MnMgBi2O6 (R3, No. 146) / a search for hops corrected in HSE06 (with a learned potential, which alone relaxed some or all structures) / HSE06 diffusion barrier for interstitial copper along the most favourable path: 1.028 eV
lanthanum orthoantimonate (C2/c, No. 15) / HSE06 (on a learned potential's structures, which DFT didn't relax again where its forces were small, with any size correction from that potential's own relaxations, and in HSE06's lattice) / HSE06 diffusion barrier for interstitial copper along the most favourable path: 0.353 eV
HfMoN2 (Pnma) / a search for hops corrected in HSE06 (with a learned potential, which alone relaxed some or all structures) (remark: here with no correction for the supercell's size) / HSE06 diffusion barrier for interstitial copper along the most favourable path: 0.391 eV
TaBO4 (I41/amd) / HSE06 (on a learned potential's structures, which DFT didn't relax again where its forces were small, with any size correction from that potential's own relaxations, and in HSE06's lattice) / HSE06 diffusion barrier for interstitial copper along the most favourable path: 0.1 eV
lanthanum orthoferrite (LaFeO3) / HSE06 (on a learned potential's structures, which DFT didn't relax again where its forces were small, with any size correction from that potential's own relaxations, and in HSE06's lattice) / HSE06 diffusion barrier for interstitial copper along the most favourable path: 0.517 eV
NbYN2 (P6_3/mmc, No. 194) / HSE06 (on a learned potential's structures, which DFT didn't relax again where its forces were small, with any size correction from that potential's own relaxations, and in HSE06's lattice) / HSE06 diffusion barrier for interstitial copper along the most favourable path: 1.789 eV
TiGeO4 (Cmmm, No. 65), ion: Cu, by: interstitial, directions: 1 / a search for hops corrected in HSE06 (with a learned potential, which alone relaxed some or all structures) (remark: here with no correction for the supercell's size) / HSE06 diffusion barrier for interstitial copper along the most favourable path: 0.191 eV
ordered In1.5Ga0.5O3 (R-3, No. 148) / a search for hops corrected in HSE06 (with a learned potential, which alone relaxed some or all structures) / HSE06 diffusion barrier for interstitial copper along the most favourable path: 0.773 eV
cubic BaSnO3 (Pm-3m) / HSE06 (on a learned potential's structures, which DFT didn't relax again where its forces were small, with any size correction from that potential's own relaxations, and in HSE06's lattice) / HSE06 diffusion barrier for interstitial copper along the most favourable path: 1.609 eV
pyrochlore lanthanum stannate / HSE06 (on a learned potential's structures, which DFT didn't relax again where its forces were small, with any size correction from that potential's own relaxations, and in HSE06's lattice) / HSE06 diffusion barrier for interstitial copper along the most favourable path: 1.751 eV
Ca2GeO4 (Pnma), ion: Cu, by: interstitial, directions: 1 / HSE06 (on a learned potential's structures, which DFT didn't relax again where its forces were small, with any size correction from that potential's own relaxations, and in HSE06's lattice) / HSE06 diffusion barrier for interstitial copper along the most favourable path: 0.307 eV
La4N3S (R-3m, No. 166), ion: Cu, by: interstitial, directions: 1 / HSE06 (on a learned potential's structures, which DFT didn't relax again where its forces were small, with any size correction from that potential's own relaxations, and in HSE06's lattice) / HSE06 diffusion barrier for interstitial copper along the most favourable path: 0.726 eV